Calculations on P transport along the coincidence interface of Rh(111) with α-Al2O3(0001), Al-terminated (3:1 lattice match, 30° rotation, strains of -2.2% and -2.2% in Al2O3) with RPBE (remark: the same calculation in r2SCAN missed its lab check; an idealized interface; the cell's two interfaces act on each other across the thin layer) yield a migration barrier of the P_Rh–V_Rh complex in the [-101] direction of 0.74 eV, a migration barrier of the P_Rh–V_Rh complex in the [1-21] direction of 0.74 eV, a P interstitial/interstitialcy migration energy, [-101] direction of 0.80 eV and a P interstitial/interstitialcy migration energy, [1-21] direction of 0.80 eV.
With DFT-PBEsol, we obtain for interfacial diffusion of P at the Rh(111)/α-quartz SiO2(0001) coincidence interface with O termination (13:4 lattice match, 13.9° rotation, strains of -1.5% and -1.5% in SiO2) (remark: the same calculation in r2SCAN missed its lab check; an idealized interface) a migration barrier of the P_Rh–V_Rh complex in the [-101] direction of 1.73 eV and a migration barrier of the P_Rh–V_Rh complex in the [1-21] direction of 1.73 eV.